GaBAl2As2Sb2 [Cm] by PBEsol → computed band-gap energy 0.15 eV